crystal, case, method, remark, ²⁹Si a_iso [MHz], b(²⁹Si) (A∥ = a + 2b) [MHz]
4H-carborundum, "defect pair of a magnesium dopant on a silicon site and antisite silicon on the carbon sublattice, 4H polytype, charge -1, spin 1/2, on the quasi-cubic site of C and the quasi-cubic site of Si, about C3v symmetry, nucleus: Si with 4 C at 1.90 to 1.91 Å, 3.26 Å from the atom with the most spin", PBEsol on HSE06 geometries, the isotropic part lacks core polarization, -24.1, -0.28